Simulation summary

Task: estimate the LAK result for trigonal SnSTe [P3m1, #156] (remark: doubtful: it includes the strain energy of another functional's geometry).
Answer: energy per atom referenced to the P2/m structure 59.54 meV atom⁻¹

Q: What does WC give for hexagonal Fe₃Mn [P-6m2, #187] (remark: doubtful: it includes the strain energy of another functional's geometry)?
A: The energy per atom referenced to the P2/m structure is -95.31 meV atom⁻¹.